α-cristobalite SiO$_{2}$(101) with 4.9 Q3 silanols (single Si-OH) per nm², reaction O-H* + SiMe3(OEt) → O-SiMe2(OEt)* + CH4 (first ligand exchange), 1.63 nm² cell by r2SCAN+rVV10 -> TS distance between the H and C atoms that become bonded 1.30 Å, TS distance between the Si and O atoms that become bonded 2.04 Å, R(O-H) in the transition-state geometry, bond broken 1.29 Å, R(Si-C) in the transition-state geometry, bond broken 2.13 Å, lower bound on the TS imaginary frequency 934 cm^-1